[transition-state theory on r2SCAN+rVV10] bare W(110), reaction HfCp(NMe2)3 → C11H22HfN3* + H* (by C-H scission; HfCp(NMe2)3 = (cyclopentadienyl)tris(dimethylamido)hafnium) at a full inhibitor layer of 1,3-dimethylimidazol-2-ylidene (bound by IMe → C5H7N2* + ½ H2; 3.4 per nm²), less one molecule per cell,, 1.48 nm² cell, gas at 10 Pa (remark: not checked against measurements; with estimated vibrations): activation energy for reaction out of the adsorbed state from the Arrhenius equation at 250 °C = 0.01 eV, log10 of the pre-exponential factor for the reaction from the adsorbed state in s⁻¹ at 250 °C = 8.2, log10(k/s⁻¹) from the adsorbed state at 250 °C = 8.1, log10(k_rev/s⁻¹) at 250 °C = 2.1, log10 of the reaction probability per surface collision at 250 °C = -2.3
[ωB97M-V//ωB97X-D3(BJ)] fragmentation of gaseous Ta(O)H⁺ to TaO⁺ and a neutral H atom (remark: not checked against measurements; a ground state's spin is unsure): ΔE of dissociation at 0 K = 2.79 eV
[rev-vdW-DF2] the transition state for diffusion of O into the Rh(100) surface, the most weakly bound atom of an adsorbed layer of 10.4 O atoms/nm² (6 per cell), with the others left on the surface, between its most stable site on the surface and that up to 2.15 Å deep (remark: the layer reconstructs the surface, and other reconstructions may be lower): lower of the two O vibrational frequencies perpendicular to the path (host atoms fixed) = 564 cm-1, ν⊥(O) (higher of two modes perpendicular to the path, fixed host) = 680 cm-1
[r2SCAN] rock-salt TiN (Fm3̄m, no. 225), Va_{Ti} defect (remark: not checked against measurements): relaxation volume = -3.1 Å³, formation energy sensitivity to equibiaxial tensile strain in the (001) plane, ∂E_form/∂ε = 91 meV/%, formation energy change per unit tensile strain under [100] uniaxial stress = 37 meV/%
[PBE0-D3(BJ)//ωB97X-D3(BJ)] gas-phase DEA channel Ru(C₂H₄)(CO) + e⁻ → Ru(C₂H₄)⁻ + CO (remark: not checked against measurements; a ground state's spin is unsure): thermochemical onset at 0 K = 1.61 eV
[r2SCAN+rVV10] CH₂-bridged OSG (SiCOH) with CH₂ at 25% of the bridging sites (modeled as Si₃₂C₁₆O₄₈H₃₂), reaction Si-O + HF → Si-F + H-O of one molecule with one Si-O bond, one bond chosen as representative, 1.62 Å long, coordination 4 O at the attacked Si and 2 Si at the leaving O, angle at that O 144° (remark: not checked against measurements; the glass is a bond-switching model): pre-reaction complex (PRC) formation energy from the free gas molecule and the empty glass host = -0.51 eV
[transition-state theory on rev-vdW-DF2//r2SCAN+rVV10] amorphous Si₃N₄, surface groups: 4.3 NH₂/nm² + 4.3 NH/nm², reaction N-H* + MoCl5 → N-MoCl4* + HCl at a full inhibitor layer of 1,2-ethanedithiol (bound by ethanedithiol + NH2* → C2H5S2* + NH3; 3.4 per nm²), 1.16 nm² periodic slab, gas held at 10 Pa (remark: not checked against measurements; its edge-sharing tetrahedra may be unusually reactive; one patch of a glass that a learned potential made; the reference layer relaxed to a lower form; the slab has a lower form; with estimated vibrations): log10(k/s⁻¹) from the adsorbed state at 400 °C = -5.0
[r2SCAN+rVV10] charge-compensated Ga-doped tetragonal Hf₀.₅Zr₀.₅O₂ (P42/nmc) with Ga on 6.25% of cation sites and vacancies on 1.56% of O sites, polar-phase (001) in-plane lattice, ε∥ = -1%, this phase in its lowest-energy epitaxial orientation, single quasirandom Hf₁₅Zr₁₅Ga₂O₆₃ supercell (remark: this method missed its lab check; linear only in small fields): one third of the trace of the static dielectric tensor at fixed strain = 45.4, ε⊥ at constant strain (4-fold axis in-plane) = 63.1, lowest eigenvalue of the clamped static dielectric tensor = 18.2, intermediate principal static dielectric constant at constant strain = 54.9, largest principal low-frequency dielectric constant, clamped (fixed strain) = 63.2